Relaxed structures from a DFT study of these cases:
- an O vacancy with added N near the interface of amorphous HfO2 on amorphous In2O3
- an O vacancy near the interface of amorphous HfO2 on amorphous In2O3

They can include metastable forms and reference structures, such as a clean host or a free molecule. Learned potentials proposed many of the starting structures, and made any amorphous part.

A periodic cell (Hf40In52NO157, charge +2, net moment 1 μB), relaxed in r2SCAN:
250
Lattice="11 0 0 0 11 0 0 0 26.2338" pbc="T T T"
O 10.882 9.497 0.026
Hf 7.714 8.156 0.243
Hf 5.559 5.502 0.342
O 9.521 7.159 0.283
O 5.846 9.475 0.255
O 10.995 4.575 0.431
O 3.875 6.475 0.546
In 9.835 0.246 0.631
O 1.076 0.83 0.573
In 1.794 5.713 0.646
O 7.737 0.881 0.739
O 2.732 3.691 0.998
O 2.809 9.68 1.137
In 5.742 0.349 1.396
In 0.778 2.908 1.421
In 4.341 8.303 1.455
O 3.792 1.278 1.595
O 6.492 7.205 1.666
O 8.669 9.349 1.688
O 9.92 1.988 1.89
In 10.716 8.346 1.933
In 7.943 2.863 2.052
O 5.579 4.618 2.11
O 1.506 7.28 2.123
In 2.144 0.155 2.474
O 6.11 2.024 2.646
In 4.197 3.07 2.707
O 1.031 4.774 2.904
O 8.25 4.702 3.089
O 0.206 10.202 3.092
O 5.633 10.151 3.217
O 1.389 1.959 3.296
O 4.261 7.486 3.424
In 7.493 9.159 3.358
In 6.486 5.937 3.472
In 10.162 5.343 3.627
In 2.366 6.442 3.821
O 10.01 7.462 3.763
In 10.308 1.41 3.914
O 8.268 1.959 4.084
O 3.51 4.5 4.19
O 7.149 7.565 4.542
O 2.692 10.541 4.507
In 6.351 0.931 4.563
O 4.354 1.977 4.65
In 1.585 3.602 4.673
O 10.441 3.415 4.758
In 4.244 9.029 4.874
O 7.898 10.406 4.96
In 0.804 9.578 5.056
O 2.244 8.038 5.328
O 6.413 4.993 5.422
In 8.3 3.578 5.466
O 1.284 5.578 5.586
O 10.735 0.461 5.705
O 9.235 5.481 5.695
In 8.952 7.51 5.682
In 4.807 3.688 5.818
In 3.217 0.851 6.131
O 6.707 2.375 6.209
O 5.115 10.662 6.166
O 1.851 2.551 6.463
O 10.375 8.876 6.497
O 4.626 7.881 6.655
In 9.016 10.554 6.664
In 10.768 4.911 7.018
In 2.629 6.712 7.026
In 6.02 6.303 7.142
O 7.571 7.857 7.238
O 4.18 5.161 7.253
O 9.657 3.069 7.424
In 0.347 1.561 7.542
O 4.232 2.298 7.471
O 1.901 10.856 7.597
In 6.029 1.33 7.854
In 5.754 9.295 7.87
O 7.434 10.74 8.08
O 1.57 5.006 8.155
O 10.122 6.473 8.293
O 10.158 0.062 8.413
In 2.968 3.579 8.505
O 7.294 5.135 8.597
In 0.376 9.213 8.581
O 1.761 7.671 8.674
O 4.747 10.912 9.005
In 8.304 7.11 9.097
O 5.867 7.611 9.143
In 8.699 3.451 9.311
O 1.54 2.124 9.381
In 2.694 0.285 9.564
O 6.651 2.361 9.589
In 0.686 6.037 9.734
O 9.572 8.814 9.73
O 10.434 4.341 9.967
In 8.667 10.781 9.985
O 4.057 4.145 10.168
In 6.052 4.465 10.173
O 1.355 9.956 10.442
O 9.357 1.786 10.632
In 5.639 0.794 10.837
O 6.751 10.012 10.848
In 0.376 2.879 11.071
O 7.91 7.225 11.201
In 5.818 7.988 11.163
O 3.648 0.962 11.333
O 7.837 4.259 11.289
O 1.638 4.742 11.506
O 0.437 7.142 11.489
O 5.714 5.839 11.787
In 9.636 8.25 11.846
In 3.634 5.254 11.949
O 3.689 7.462 11.907
In 1.924 8.618 11.896
O 9.058 10.306 12.074
In 8.315 2.6 12.388
O 6.712 1.264 12.534
O 0.996 1.602 12.764
In 7.612 5.781 12.848
O 10.241 3.675 12.855
In 3.11 2.032 13.001
In 0.201 5.518 12.979
O 4.468 3.529 13.117
O 5.918 8.748 13.159
In 10.511 0.02 13.326
O 0.145 9.037 13.339
In 7.238 10.354 13.257
O 9.421 6.767 13.444
O 2.995 9.192 13.604
O 9.268 1.621 14.015
O 3.826 5.827 14.09
Hf 4.398 7.841 14.127
O 7.262 3.827 14.205
O 1.52 4.048 14.244
Hf 0.139 2.693 14.604
O 6.349 6.451 14.579
O 3.613 0.972 14.701
O 8.692 9.368 14.708
Hf 5.271 4.325 14.814
O 0.698 6.481 14.812
In 2.188 10.468 14.954
O 7.017 0.478 15.168
O 0.468 0.593 15.168
Hf 10.365 8.049 15.153
Hf 2.343 5.51 15.548
N 4.853 9.553 15.549
Hf 7.982 2.328 15.581
O 9.718 3.696 15.665
O 1.117 8.911 15.811
O 3.56 3.847 15.939
O 3.317 7.305 16.066
Hf 5.035 0.702 16.205
O 5.92 2.677 16.168
O 9.082 6.501 16.212
Hf 7.101 6.806 16.442
O 3.855 9.846 16.465
Hf 8.165 10.229 16.536
O 9.234 0.948 16.621
O 0.947 2.528 16.598
O 5.674 5.337 16.702
O 9.833 9.043 16.97
O 6.969 8.605 17.144
Hf 9.391 4.776 17.312
O 1.812 5.107 17.433
Hf 2.269 8.454 17.39
Hf 0.151 0.897 17.453
O 8.052 3.27 17.476
O 6.38 0.072 17.587
O 3.631 1.203 17.648
Hf 2.62 3.128 17.685
Hf 6.261 4.016 18.031
O 1.387 10.352 17.959
O 0.708 7.411 18.122
O 7.62 5.681 18.218
O 4.442 3.455 18.574
O 10.63 4.48 18.788
O 8.517 10.177 18.79
O 1.487 1.699 18.968
Hf 10.178 8.65 18.985
O 10.062 1.578 19.058
Hf 6.514 9.733 19.074
O 3.181 9.058 19.16
Hf 2.926 0.161 19.378
Hf 1.258 5.818 19.404
O 5.864 7.878 19.393
O 3.173 6.341 19.578
O 2.163 3.901 19.662
O 8.947 7.368 19.768
O 4.947 10.701 19.941
O 6.16 4.503 20.097
Hf 0.23 2.956 20.161
Hf 7.13 6.454 20.267
Hf 8.934 0.57 20.431
O 10.536 10.028 20.38
Hf 4.043 7.739 20.538
O 7.21 1.808 20.583
Hf 4.126 3.663 20.553
O 0.421 7.53 20.595
O 3.683 1.705 20.786
O 7.205 10.239 21.017
O 0.312 4.953 21.182
O 8.491 5.161 21.234
O 1.977 10.748 21.222
O 9.579 2.495 21.345
O 5.479 6.714 21.535
Hf 5.65 0.781 21.564
Hf 7.49 3.508 21.812
Hf 0.883 9.145 21.825
Hf 9.905 6.562 21.886
O 1.104 2.495 21.989
O 3.226 4.734 21.98
O 7.838 7.569 22.013
O 2.764 8.069 22.058
O 5.401 2.855 22.155
O 9.269 0.164 22.39
O 10.017 8.556 22.679
O 4.262 10.936 22.739
Hf 2.49 1.082 22.827
Hf 8.042 9.576 22.895
Hf 1.34 4.457 23.028
O 6.483 4.817 23.148
O 0.664 6.487 23.183
Hf 10.233 1.8 23.291
Hf 6.5 6.821 23.423
O 6.78 0.33 23.496
O 8.21 2.796 23.512
Hf 4.463 4.411 23.622
O 6.156 8.851 23.609
O 0.807 0.578 23.764
O 3.014 2.834 23.815
O 9.236 6.282 23.907
O 1.173 9.034 23.878
O 10.768 3.671 24.003
O 4.585 6.441 24.005
Hf 2.634 7.308 24.049
O 2.518 5.233 24.498
Hf 5.032 10.309 24.545
Hf 10.474 7.889 24.727
O 8.563 9.015 24.811
O 3.135 0.444 24.87
O 3.539 8.919 24.933
O 9.371 1.135 25.021
Hf 7.443 1.792 25.111
In 9.42 4.752 25.35
O 6.905 6.558 25.443
O 5.012 3.891 25.507
O 5.498 1.133 25.58
O 1.273 7.336 25.627
Hf 1.807 10.102 25.607
In 3.565 2.255 25.883
O 7.861 3.596 26.196

A periodic cell (Hf40In52NO157, charge +2, net moment 1 μB), relaxed in r2SCAN:
250
Lattice="11 0 0 0 11 0 0 0 26.2338" pbc="T T T"
O 10.877 9.499 0.022
Hf 7.709 8.159 0.239
Hf 5.554 5.502 0.337
O 9.517 7.163 0.281
O 5.842 9.477 0.25
O 10.989 4.577 0.426
O 3.87 6.475 0.542
In 9.83 0.248 0.625
O 1.071 0.831 0.568
In 1.789 5.714 0.638
O 7.732 0.882 0.734
O 2.725 3.691 0.994
O 2.805 9.679 1.135
In 5.736 0.35 1.39
In 0.772 2.909 1.415
In 4.338 8.304 1.452
O 3.785 1.278 1.59
O 6.486 7.207 1.664
O 8.662 9.35 1.686
O 9.915 1.99 1.885
In 10.708 8.345 1.929
In 7.937 2.862 2.046
O 5.573 4.618 2.105
O 1.498 7.278 2.118
In 2.138 0.155 2.47
O 6.103 2.024 2.642
In 4.19 3.069 2.702
O 1.023 4.772 2.901
O 8.241 4.699 3.089
O 0.198 10.203 3.087
O 5.625 10.15 3.212
O 1.382 1.958 3.292
O 4.255 7.483 3.42
In 7.485 9.156 3.354
In 6.476 5.937 3.468
In 10.154 5.343 3.623
In 2.357 6.44 3.814
O 10.004 7.462 3.761
In 10.302 1.408 3.909
O 8.261 1.954 4.078
O 3.502 4.498 4.186
O 7.142 7.563 4.538
O 2.683 10.538 4.503
In 6.343 0.928 4.558
O 4.346 1.973 4.645
In 1.577 3.6 4.668
O 10.433 3.414 4.756
In 4.234 9.026 4.87
O 7.886 10.402 4.96
In 0.794 9.575 5.05
O 2.235 8.036 5.322
O 6.403 4.99 5.417
In 8.29 3.576 5.456
O 1.276 5.576 5.581
O 10.726 0.458 5.701
O 9.224 5.479 5.69
In 8.943 7.508 5.68
In 4.798 3.684 5.813
In 3.208 0.848 6.126
O 6.699 2.372 6.204
O 5.105 10.658 6.163
O 1.843 2.548 6.458
O 10.366 8.874 6.494
O 4.615 7.877 6.651
In 9.006 10.553 6.661
In 10.758 4.907 7.011
In 2.619 6.708 7.02
In 6.009 6.3 7.136
O 4.17 5.157 7.249
O 7.558 7.854 7.236
O 9.648 3.066 7.422
In 0.338 1.559 7.537
O 4.224 2.294 7.467
O 1.893 10.853 7.595
In 6.021 1.327 7.849
In 5.743 9.292 7.865
O 1.558 5.002 8.15
O 7.426 10.737 8.08
O 10.109 6.47 8.286
O 10.15 0.06 8.409
In 2.957 3.575 8.498
O 7.283 5.135 8.593
In 0.368 9.211 8.578
O 1.751 7.667 8.667
O 4.741 10.91 9.005
In 8.292 7.109 9.093
O 5.853 7.614 9.145
In 8.689 3.449 9.307
O 1.53 2.121 9.376
In 2.686 0.282 9.561
O 6.643 2.359 9.583
In 0.674 6.036 9.727
O 9.561 8.811 9.726
O 10.42 4.343 9.969
In 8.66 10.78 9.982
O 4.047 4.137 10.162
In 6.041 4.463 10.166
O 1.347 9.953 10.439
O 9.348 1.784 10.626
In 5.631 0.795 10.835
O 6.743 10.01 10.858
In 0.368 2.875 11.064
O 7.896 7.225 11.197
In 5.81 7.991 11.166
O 3.64 0.963 11.328
O 7.823 4.255 11.288
O 1.627 4.739 11.495
O 0.426 7.14 11.481
O 5.698 5.841 11.774
In 9.624 8.247 11.841
In 3.623 5.241 11.943
O 3.67 7.46 11.934
In 1.902 8.622 11.907
O 9.055 10.307 12.07
In 8.308 2.595 12.386
O 6.704 1.263 12.53
O 0.989 1.6 12.756
O 10.231 3.668 12.85
In 7.598 5.776 12.841
In 3.103 2.022 13.003
In 0.188 5.513 12.966
O 4.461 3.522 13.117
O 5.891 8.753 13.168
In 7.232 10.35 13.248
In 10.514 0.015 13.323
O 0.126 9.026 13.331
O 9.408 6.758 13.434
O 2.971 9.204 13.611
O 9.258 1.611 14.013
O 3.815 5.822 14.072
Hf 4.358 7.833 14.105
O 7.252 3.816 14.205
O 1.516 4.038 14.232
Hf 0.131 2.689 14.597
O 6.34 6.444 14.569
O 3.638 0.957 14.691
O 8.679 9.359 14.704
Hf 5.265 4.326 14.814
O 0.688 6.47 14.795
In 2.199 10.468 15.005
Hf 10.354 8.039 15.145
O 6.989 0.464 15.165
O 0.473 0.592 15.16
Hf 2.331 5.503 15.536
Hf 7.974 2.325 15.582
O 4.849 9.476 15.567
O 9.708 3.691 15.657
O 1.099 8.891 15.803
O 3.552 3.85 15.931
O 3.317 7.3 16.032
Hf 5.036 0.707 16.218
O 5.916 2.694 16.188
O 9.079 6.496 16.202
Hf 7.099 6.807 16.431
N 3.923 9.849 16.472
Hf 8.168 10.223 16.534
O 9.23 0.946 16.612
O 0.94 2.534 16.593
O 5.669 5.348 16.697
O 9.831 9.039 16.966
O 6.974 8.601 17.145
Hf 9.389 4.775 17.306
Hf 0.148 0.905 17.449
O 1.807 5.12 17.424
Hf 2.285 8.461 17.367
O 8.052 3.271 17.476
O 6.397 0.076 17.582
O 3.648 1.251 17.656
Hf 2.613 3.14 17.686
O 1.416 10.375 17.916
Hf 6.259 4.025 18.025
O 0.702 7.418 18.125
O 7.619 5.685 18.211
O 4.428 3.512 18.568
O 10.627 4.483 18.783
O 8.516 10.175 18.788
O 1.482 1.702 18.963
Hf 10.175 8.643 18.981
O 10.056 1.583 19.052
Hf 6.512 9.731 19.067
O 3.165 9.057 19.163
Hf 2.928 0.167 19.364
Hf 1.25 5.828 19.399
O 5.858 7.879 19.391
O 3.169 6.339 19.58
O 2.152 3.906 19.66
O 8.944 7.366 19.77
O 4.945 10.705 19.927
O 6.165 4.502 20.098
Hf 0.225 2.961 20.157
Hf 7.127 6.454 20.264
Hf 8.931 0.571 20.423
O 10.544 10.033 20.364
Hf 4.12 3.675 20.549
Hf 4.038 7.739 20.535
O 7.208 1.809 20.578
O 0.417 7.533 20.599
O 3.685 1.713 20.77
O 7.199 10.239 21.011
O 0.305 4.957 21.18
O 8.487 5.165 21.235
O 1.98 10.755 21.211
O 9.575 2.498 21.341
O 5.475 6.713 21.533
Hf 5.645 0.785 21.554
Hf 7.485 3.51 21.807
Hf 0.881 9.153 21.819
Hf 9.901 6.566 21.884
O 1.101 2.499 21.984
O 3.221 4.739 21.98
O 7.833 7.572 22.011
O 2.76 8.073 22.056
O 5.397 2.858 22.151
O 9.267 0.164 22.38
O 10.014 8.561 22.674
O 4.259 10.941 22.731
Hf 2.485 1.085 22.82
Hf 8.037 9.578 22.89
Hf 1.335 4.461 23.025
O 6.479 4.817 23.149
O 0.659 6.488 23.183
Hf 10.228 1.801 23.284
Hf 6.496 6.822 23.42
O 6.777 0.332 23.49
O 8.206 2.797 23.508
Hf 4.459 4.411 23.62
O 6.151 8.852 23.605
O 0.802 0.577 23.751
O 3.01 2.836 23.811
O 9.232 6.285 23.905
O 1.169 9.037 23.873
O 10.764 3.67 24
O 4.581 6.441 24.004
Hf 2.629 7.31 24.045
O 2.511 5.235 24.498
Hf 5.027 10.312 24.538
Hf 10.47 7.892 24.723
O 8.558 9.017 24.807
O 3.128 0.444 24.864
O 3.535 8.921 24.928
O 9.366 1.133 25.014
Hf 7.438 1.791 25.104
In 9.415 4.752 25.344
O 6.901 6.56 25.441
O 5.006 3.891 25.505
O 5.492 1.134 25.575
O 1.27 7.343 25.624
Hf 1.803 10.1 25.603
In 3.558 2.255 25.878
O 7.856 3.596 26.191

A periodic cell (Hf40In52NO157, charge +2, net moment 1 μB), relaxed in r2SCAN:
250
Lattice="11 0 0 0 11 0 0 0 26.2338" pbc="T T T"
O 7.785 3.665 0
O 10.859 9.485 0.016
Hf 7.707 8.114 0.247
O 9.519 7.136 0.278
O 5.801 9.421 0.306
O 0.005 4.558 0.414
Hf 5.684 5.397 0.36
In 1.842 5.662 0.523
O 3.966 6.359 0.492
In 9.805 0.231 0.65
O 1.036 0.818 0.587
O 7.703 0.889 0.748
O 2.722 3.661 0.993
O 2.762 9.666 1.118
In 5.714 0.303 1.431
In 0.757 2.898 1.432
In 4.229 8.224 1.358
O 3.769 1.251 1.609
O 6.592 7.056 1.628
O 8.654 9.347 1.668
O 9.891 1.982 1.914
In 10.75 8.294 1.892
O 1.571 7.217 2.033
In 7.907 2.841 2.078
O 5.604 4.539 2.142
In 2.115 0.137 2.471
O 6.095 1.969 2.679
In 4.19 3.028 2.724
O 1.004 4.729 2.909
O 0.211 10.143 3.06
O 8.235 4.658 3.152
O 1.361 1.937 3.305
O 5.641 10.146 3.281
O 4.295 7.456 3.355
In 7.519 9.177 3.36
In 6.456 5.936 3.479
In 10.154 5.328 3.631
O 10.053 7.449 3.744
In 2.378 6.397 3.762
In 10.29 1.424 3.945
O 8.253 1.945 4.112
O 3.506 4.486 4.178
O 7.171 7.566 4.513
O 2.687 10.528 4.512
In 6.341 0.913 4.606
O 4.337 1.968 4.673
In 1.585 3.581 4.671
O 10.435 3.413 4.821
In 4.256 9.017 4.821
In 0.796 9.538 5.018
O 7.912 10.397 4.978
O 2.259 8.007 5.244
In 8.251 3.605 5.436
O 6.383 5.004 5.426
O 1.28 5.572 5.553
O 10.749 0.436 5.701
O 9.212 5.489 5.679
In 8.955 7.515 5.67
In 4.793 3.678 5.831
In 3.21 0.828 6.153
O 6.692 2.387 6.231
O 5.107 10.665 6.19
O 1.856 2.53 6.454
O 10.386 8.864 6.487
O 4.618 7.888 6.618
In 9.025 10.542 6.678
In 10.762 4.883 6.959
In 2.62 6.707 6.966
In 5.999 6.315 7.145
O 4.165 5.167 7.245
O 7.558 7.863 7.217
In 0.349 1.564 7.54
O 4.226 2.299 7.491
O 9.679 3.066 7.468
O 1.902 10.859 7.65
In 6.026 1.345 7.893
In 5.726 9.309 7.87
O 1.553 4.982 8.114
O 7.424 10.743 8.079
O 10.091 6.418 8.263
O 10.153 0.078 8.416
In 2.974 3.593 8.52
O 7.29 5.132 8.581
O 1.75 7.675 8.599
In 0.424 9.267 8.567
In 8.292 7.109 9.059
O 5.848 7.628 9.134
O 4.732 10.931 9.05
In 8.741 3.48 9.333
O 1.543 2.136 9.377
In 2.7 0.324 9.633
O 6.661 2.342 9.633
In 0.691 6.053 9.658
O 9.577 8.832 9.667
In 8.637 10.79 9.981
O 10.445 4.385 10.075
O 4.069 4.168 10.163
In 6.06 4.448 10.152
O 1.366 9.961 10.47
O 9.377 1.772 10.636
O 6.742 10.012 10.844
In 5.616 0.792 10.899
In 0.411 2.854 11.069
O 7.917 7.237 11.161
In 5.814 8.006 11.173
O 7.851 4.24 11.273
O 3.637 1.04 11.418
O 0.489 7.139 11.411
O 1.716 4.718 11.479
O 5.733 5.854 11.736
In 9.673 8.248 11.725
O 3.714 7.506 11.948
In 1.944 8.629 11.939
In 3.681 5.29 11.961
O 9.036 10.28 12.102
In 8.32 2.573 12.382
O 6.723 1.228 12.579
O 1.014 1.578 12.728
In 0.237 5.463 12.821
In 7.645 5.767 12.784
O 10.271 3.647 12.861
In 3.101 2.105 13.14
In 10.587 0.022 13.225
O 4.512 3.582 13.153
O 5.909 8.777 13.191
O 0.104 8.992 13.234
O 9.479 6.74 13.322
In 7.274 10.341 13.321
O 2.929 9.243 13.7
O 9.285 1.596 13.998
O 7.295 3.754 14.128
O 3.916 5.914 14.149
O 1.673 3.873 14.193
Hf 4.384 7.95 14.241
Hf 0.152 2.663 14.608
O 6.579 6.285 14.551
O 0.737 6.335 14.658
O 3.662 0.906 14.8
Hf 5.383 4.418 14.793
Hf 10.324 7.868 14.932
O 8.705 9.261 14.915
O 0.435 0.568 15.091
O 7.047 0.482 15.228
In 2.162 10.455 15.153
Hf 2.378 5.457 15.499
Hf 8.034 2.393 15.55
O 9.759 3.752 15.644
O 0.929 8.759 15.721
O 4.799 9.583 15.748
O 3.617 3.857 15.943
N 5.64 8.558 15.922
O 3.16 7.348 16.125
Hf 5.132 0.836 16.217
O 5.969 2.733 16.182
O 9.096 6.588 16.162
Hf 7.053 7.014 16.474
O 9.231 1.116 16.627
O 0.979 2.453 16.567
Hf 8.268 10.328 16.644
O 5.668 5.467 16.692
Hf 9.391 4.859 17.275
O 10.241 9.862 17.293
Hf 0.13 0.763 17.432
O 8.039 3.381 17.435
O 1.761 5.089 17.372
Hf 1.989 8.353 17.371
O 1.904 10.477 17.356
O 6.329 10.821 17.549
Hf 2.606 3.13 17.635
O 3.853 1.202 17.693
O 7.908 8.511 17.653
Hf 6.253 4.132 18.005
O 0.407 7.361 18.088
O 7.626 5.767 18.211
O 4.425 3.543 18.534
O 10.593 4.449 18.764
O 1.523 1.567 18.924
O 8.444 10.436 18.921
Hf 9.929 8.684 18.959
O 10.107 1.548 19.085
O 2.889 9.057 19.12
Hf 6.585 9.652 19.136
O 5.819 7.798 19.18
Hf 2.985 0.13 19.318
Hf 1.169 5.801 19.401
O 3.053 6.42 19.488
O 2.131 3.857 19.609
O 8.881 7.36 19.967
O 4.89 10.423 20.025
Hf 0.239 2.915 20.131
O 6.134 4.506 20.093
Hf 7.077 6.444 20.282
O 10.555 9.99 20.304
Hf 3.991 7.823 20.408
Hf 8.924 0.647 20.489
Hf 4.131 3.614 20.52
O 7.177 1.797 20.616
O 0.383 7.475 20.57
O 3.794 1.635 20.665
O 7.172 10.217 21.094
O 0.284 4.912 21.159
O 8.446 5.144 21.237
O 1.97 10.763 21.21
O 9.575 2.519 21.369
O 5.425 6.85 21.456
Hf 5.632 0.718 21.577
Hf 0.871 9.115 21.741
Hf 7.446 3.512 21.836
O 3.205 4.688 21.93
Hf 9.862 6.555 21.863
O 1.111 2.464 21.965
O 2.759 8.095 21.977
O 7.784 7.553 22.099
O 5.366 2.835 22.165
O 9.293 0.146 22.422
O 10 8.544 22.646
Hf 2.437 1.05 22.845
O 4.236 10.95 22.772
Hf 8.042 9.561 22.926
Hf 1.322 4.443 22.992
O 6.409 4.863 23.078
O 0.711 6.492 23.107
Hf 10.206 1.806 23.326
Hf 6.366 6.869 23.405
O 6.761 0.363 23.523
O 8.178 2.839 23.549
Hf 4.418 4.389 23.599
O 6.137 8.889 23.656
O 0.781 0.611 23.837
O 2.988 2.815 23.803
O 1.153 9.059 23.818
O 9.321 6.262 23.921
O 4.472 6.448 23.88
O 10.766 3.671 23.993
Hf 2.582 7.316 23.964
O 2.481 5.216 24.488
Hf 4.993 10.312 24.577
Hf 10.462 7.888 24.698
O 8.572 9.009 24.825
O 3.107 0.437 24.891
O 3.504 8.904 24.922
O 9.331 1.17 25.054
Hf 7.393 1.802 25.127
In 9.413 4.747 25.361
O 6.876 6.558 25.376
O 5.027 3.852 25.464
O 5.468 1.106 25.622
O 1.264 7.344 25.584
Hf 1.762 10.094 25.585
In 3.551 2.242 25.885

A periodic cell (Hf40In52NO157, charge +2, net moment 1 μB), relaxed in r2SCAN:
250
Lattice="11 0 0 0 11 0 0 0 26.2338" pbc="T T T"
O 10.865 9.502 -0.003
Hf 7.701 8.144 0.22
Hf 5.558 5.497 0.304
O 9.51 7.169 0.286
O 5.812 9.484 0.257
O 10.94 4.583 0.414
O 3.858 6.453 0.502
O 1.032 0.848 0.566
In 1.776 5.686 0.581
In 9.805 0.235 0.665
O 7.698 0.892 0.759
O 2.68 3.688 0.976
O 2.759 9.707 1.11
In 5.688 0.362 1.391
In 0.723 2.908 1.395
In 4.264 8.301 1.368
O 3.748 1.298 1.583
O 6.456 7.187 1.595
O 8.651 9.379 1.643
O 9.871 2.003 1.915
In 10.731 8.342 1.876
In 7.888 2.879 2.034
O 5.555 4.62 2.08
O 1.522 7.26 2.058
In 2.094 0.173 2.455
O 6.069 2.031 2.65
In 4.172 3.087 2.683
O 0.966 4.758 2.882
O 0.182 10.188 3.046
O 8.162 4.712 3.143
O 5.583 10.197 3.228
O 1.321 1.97 3.29
In 7.474 9.272 3.307
In 6.305 6.049 3.437
O 4.283 7.478 3.369
In 10.11 5.369 3.563
O 10.019 7.474 3.697
In 2.353 6.448 3.756
In 10.253 1.486 3.961
O 8.219 2.018 4.086
O 3.483 4.54 4.139
O 7.119 7.649 4.437
O 2.654 10.587 4.506
In 6.306 0.981 4.59
O 4.306 2.031 4.646
In 1.575 3.609 4.63
O 10.405 3.483 4.849
In 4.221 9.072 4.808
O 7.889 10.474 4.935
In 0.765 9.595 5.01
O 2.23 8.064 5.218
In 8.129 3.75 5.297
O 6.307 5.105 5.387
O 1.296 5.606 5.533
O 9.184 5.559 5.648
In 8.899 7.583 5.565
O 10.725 0.495 5.711
In 4.746 3.739 5.817
In 3.193 0.89 6.144
O 5.081 10.713 6.128
O 6.661 2.484 6.203
O 1.838 2.592 6.438
O 10.338 8.892 6.446
O 4.58 7.948 6.614
In 9.003 10.581 6.656
In 10.764 4.876 6.847
In 2.604 6.751 6.927
O 7.551 7.927 7.133
O 4.119 5.223 7.23
In 5.96 6.374 7.161
O 4.209 2.355 7.478
In 0.345 1.638 7.578
O 9.804 3.151 7.639
O 1.893 10.939 7.655
In 5.714 9.415 7.807
In 6.048 1.477 7.919
O 7.415 10.837 8.044
O 1.49 5.012 8.134
O 10.14 0.129 8.405
O 9.849 6.048 8.426
O 1.573 7.705 8.444
In 2.95 3.65 8.525
O 7.201 5.188 8.613
In 0.436 9.401 8.573
In 8.215 7.244 9.021
O 5.918 7.729 9.049
O 4.735 10.983 9.024
O 1.538 2.185 9.422
In 8.964 3.943 9.404
In 2.72 0.376 9.646
In 0.623 6.179 9.593
O 9.602 8.826 9.598
O 6.565 2.353 9.718
In 8.669 10.922 9.96
O 4.055 4.204 10.151
In 6.064 4.4 10.197
O 1.444 9.949 10.448
O 9.412 1.959 10.599
O 10.572 4.608 10.551
O 6.79 10.079 10.838
In 5.606 0.832 10.91
O 7.896 7.311 11.126
In 5.707 8 11.076
In 0.443 2.785 11.191
O 7.88 4.332 11.328
O 3.614 7.396 11.264
O 3.63 1.063 11.447
O 0.515 7.19 11.407
In 9.699 8.269 11.697
O 1.795 4.532 11.83
O 5.716 5.871 11.759
In 3.668 5.346 11.921
In 2.075 8.591 11.902
O 9.212 10.299 11.953
In 8.368 2.628 12.414
O 6.805 1.254 12.536
In 0.07 5.458 12.691
O 0.967 1.447 12.84
In 7.604 5.923 12.766
O 10.277 3.573 13.018
O 6.014 8.687 13.047
In 7.334 10.319 13.137
In 3.058 2.105 13.177
O 4.447 3.646 13.217
O 9.454 6.852 13.333
O 0.422 8.995 13.433
In 10.47 10.85 13.487
O 3.289 8.912 13.616
O 9.264 1.502 14.035
O 1.708 3.624 14.323
O 7.262 3.638 14.253
O 3.879 6.085 14.418
O 6.46 6.22 14.549
Hf 4.891 7.965 14.522
O 8.913 9.459 14.532
O 0.648 6.207 14.611
O 3.651 0.704 14.693
Hf 0.126 2.5 14.659
Hf 5.378 4.341 14.853
In 2.212 10.093 14.92
O 6.934 0.383 15.136
Hf 10.485 7.907 15.09
O 0.572 0.375 15.267
Hf 2.271 5.242 15.343
Hf 7.991 2.199 15.603
O 9.725 3.563 15.704
O 6.547 8.544 15.668
O 1.359 8.378 15.875
O 3.639 3.768 15.979
Hf 5.013 0.767 16.196
O 9.136 6.454 16.174
N 3.956 9.215 16.205
O 5.926 2.59 16.264
Hf 8.075 10.019 16.409
Hf 7.168 6.845 16.514
O 9.186 0.795 16.588
O 0.906 2.403 16.66
O 4.018 7.917 16.658
O 5.73 5.345 16.758
O 9.996 9.179 16.794
Hf 9.395 4.697 17.29
O 1.769 5.106 17.264
Hf 0.117 0.728 17.448
O 6.183 10.639 17.407
O 8.042 3.203 17.497
O 3.624 1.099 17.593
Hf 2.586 3.129 17.666
Hf 2.194 8.36 17.725
O 7.795 8.34 17.823
O 1.436 10.256 17.99
Hf 6.272 3.976 18.064
O 0.461 7.399 18.216
O 7.682 5.601 18.286
O 4.438 3.34 18.591
O 10.631 4.414 18.77
Hf 9.81 8.617 18.799
O 8.458 10.4 18.765
O 1.53 1.672 18.984
O 10.103 1.536 19.062
Hf 6.543 9.707 19.121
O 2.947 6.628 19.22
O 3.251 9.15 19.338
Hf 2.959 0.189 19.426
Hf 1.108 5.812 19.426
O 5.816 7.875 19.425
O 2.174 3.963 19.612
O 9.073 7.173 19.934
O 5.025 10.862 19.876
O 6.122 4.471 20.099
Hf 0.248 2.901 20.16
Hf 7.145 6.41 20.243
O 10.439 9.855 20.258
Hf 8.945 0.578 20.436
Hf 3.997 7.638 20.529
O 7.222 1.802 20.606
Hf 4.117 3.604 20.56
O 0.543 7.371 20.743
O 3.621 1.686 20.858
O 7.203 10.231 21.051
O 0.266 4.872 21.193
O 1.89 10.748 21.229
O 8.427 5.121 21.297
O 9.595 2.461 21.354
O 5.453 6.617 21.505
Hf 5.666 0.765 21.586
Hf 0.822 9.094 21.75
Hf 7.466 3.478 21.855
O 3.217 4.769 21.922
Hf 9.893 6.513 21.88
O 1.099 2.454 21.996
O 7.784 7.579 21.993
O 2.789 8.038 22.063
O 5.388 2.83 22.16
O 9.331 0.103 22.386
O 9.998 8.505 22.659
O 4.257 10.889 22.718
Hf 2.48 1.043 22.823
Hf 8.047 9.543 22.891
Hf 1.324 4.421 23.032
O 6.456 4.777 23.197
O 0.625 6.414 23.245
Hf 10.233 1.756 23.311
Hf 6.487 6.797 23.394
O 6.785 0.319 23.505
O 8.226 2.781 23.538
Hf 4.435 4.412 23.613
O 6.152 8.829 23.629
O 0.816 0.578 23.844
O 2.988 2.835 23.778
O 1.149 9.017 23.827
O 9.181 6.267 23.905
O 10.769 3.63 24.015
O 4.569 6.439 23.99
Hf 2.618 7.303 24.034
O 2.515 5.216 24.492
Hf 5.02 10.291 24.544
Hf 10.462 7.857 24.706
O 8.565 9.001 24.8
O 3.141 0.443 24.854
O 3.51 8.916 24.935
O 9.348 1.101 25.039
Hf 7.424 1.766 25.119
In 9.381 4.715 25.304
O 6.902 6.549 25.41
O 4.973 3.878 25.495
Hf 1.757 10.12 25.547
O 5.476 1.127 25.572
O 1.261 7.348 25.616
In 3.533 2.258 25.863
O 7.816 3.598 26.192
